Simulation summary

[DFT-HSE06] wurtzite GaN (P63mc), Cd on Ga's site next to Si on Ga's site, charge +1, spin 1/2, about C1 symmetry, nucleus: Ga with 4 N at 1.92 to 1.99 Å, 1.95 Å from the atom with the most spin: e²qQ/h for ⁶⁹Ga = -15.4 MHz, EFG asymmetry (V_xx − V_yy)/V_zz = 0.65, atomic spin population (Voronoi partitioning) = -0.005 electrons, N_s↑ − N_s↓ in the atom's PAW sphere = -0.005 electrons, net p-electron spin within the atom's projector augmented-wave sphere = -0.007 electrons, atomic d spin population ρ_d (PAW sphere) = 0.008 electrons
[r²SCAN on HSE06 geometries] β-Ga2O3 (C2/m), Ag on Ga's site, charge -1, spin 1/2, on the Ga site with 6 O at a mean 2.00 Å, about C1 symmetry, nucleus: Ga with 4 O at 1.81 to 1.87 Å, 3.29 Å from the atom with the most spin: e²qQ/h for ⁶⁹Ga = -17.9 MHz, atomic spin population (Voronoi partitioning) = 0.001 electrons